Simulation summary

Q: What does evGW0 from r²SCAN give for monoclinic Zr5Ti7O24 in Pc?
A: The lowest direct quasiparticle bandgap at the evGW₀ level is 5.46 eV.